Simulation summary

RPBE-D3//r2SCAN+rVV10 run on Zr(OiPr)4 adsorbed on α-cristobalite SiO2(101) with 4.9 single silanols per nm², coverage 0.61 per nm², reacted: ZrC12H29O4 (with H from the surface, on O) (remark: the same calculation in r2SCAN+rVV10 missed its lab check; counts from the monomer, though the vapour can be largely dimers; other products may be lower) finished: reactive adsorption energy from the gas (negative if exothermic) = -1.68 eV